DFT results

CeCuGeH (P-3m1, no. 164), in the unit cell of CeCuSnH; PBE; elastic constant C33 70.73 GPa; elastic constant C44 44.21 GPa; Poisson's ratio (Hill average) 0.144; longitudinal speed of sound in a polycrystal 3.942 km/s; transverse speed of sound in a polycrystal 2.543 km/s; elastic Debye temperature 317.6 K
GaAlAs2 (P3m1, no. 156); PBEsol; elastic constant C33 150.0 GPa; elastic constant C44 32.37 GPa; Poisson's ratio (Hill average) 0.262; Vickers hardness (empirical estimate) 6.045 GPa; longitudinal speed of sound in a polycrystal 5.259 km/s; transverse speed of sound in a polycrystal 2.988 km/s
Zn2STe (P3m1, no. 156); LDA; elastic constant C33 126.4 GPa; elastic constant C44 20.52 GPa; Poisson's ratio (Hill average) 0.327; longitudinal speed of sound in a polycrystal 4.357 km/s; transverse speed of sound in a polycrystal 2.211 km/s; elastic Debye temperature 258.6 K
YAgSn (P-62m, no. 189); PBEsol; elastic constant C33 132.8 GPa; elastic constant C44 59.47 GPa; Poisson's ratio (Hill average) 0.271; longitudinal speed of sound in a polycrystal 4.337 km/s; transverse speed of sound in a polycrystal 2.431 km/s; elastic Debye temperature 284.5 K
S (P3221, no. 154); LDA (remark: doubtful: it relaxed to a cell whose proportions differ from the given one's by over 8%); elastic constant C33 142.2 GPa; elastic constant C44 27.34 GPa; Poisson's ratio (Hill average) 0.272; longitudinal speed of sound in a polycrystal 4.135 km/s; transverse speed of sound in a polycrystal 2.313 km/s; elastic Debye temperature 279.0 K; vs measured: S (amorphous, glassy): Poisson's ratio = 0.379 (273 K); S (α, orthorhombic, Fddd): Debye temperature = 250 K (40 K)
B4N3P (P-6m2, no. 187); PBE+D3(BJ); elastic constant C33 27.26 GPa; elastic constant C44 3.22 GPa
HgZnSSe (R3m, no. 160); PBE; elastic constant C33 96.80 GPa; elastic constant C44 18.20 GPa
InScN2 (P3m1, no. 156); PBEsol; elastic constant C33 158.4 GPa; elastic constant C44 48.49 GPa
Tl2BrI (P4/mmm, no. 123); PBE; elastic constant C33 33.29 GPa; elastic constant C44 2.46 GPa
BiLiOS (P4/nmm, no. 129); vdW-DF-cx; elastic constant C33 85.63 GPa; elastic constant C44 40.52 GPa; Poisson's ratio (Hill average) 0.260
wurtzite SiC; LDA; elastic constant C33 577.4 GPa; elastic constant C44 161.2 GPa; Poisson's ratio (Hill average) 0.165; Vickers hardness (empirical estimate) 29.95 GPa; longitudinal speed of sound in a polycrystal 12.23 km/s; transverse speed of sound in a polycrystal 7.751 km/s; vs measured: SiC (phase not stated): Knoop hardness = 2500 kgf/mm² (CVD), longitudinal speed of sound = 11.8 km/s (ceramic, 1.8% porosity), transverse speed of sound = 7.49 km/s; SiC (α, P63mc): Poisson's ratio = 0.14 (ceramic, sintered)
MgIn2As2 (R-3m); PBE; elastic constant C33 95.35 GPa; elastic constant C44 17.77 GPa
MgGeN2 (R3m, no. 160); PBE+D3; elastic constant C33 282.1 GPa; elastic constant C44 44.24 GPa
NbSiC2 (P63mc, no. 186); r2SCAN; elastic constant C33 336.4 GPa; elastic constant C44 73.09 GPa
ScInO3 (R3c, no. 161); LDA; elastic constant C33 240.8 GPa; elastic constant C44 75.29 GPa; Poisson's ratio (Hill average) 0.327; longitudinal speed of sound in a polycrystal 7.038 km/s; transverse speed of sound in a polycrystal 3.570 km/s; elastic Debye temperature 522.0 K
TiTaCoAl5 (P4/mmm); PBE; elastic constant C33 222.8 GPa; elastic constant C44 93.27 GPa; Poisson's ratio (Hill average) 0.247; longitudinal speed of sound in a polycrystal 6.377 km/s; transverse speed of sound in a polycrystal 3.698 km/s; elastic Debye temperature 493.1 K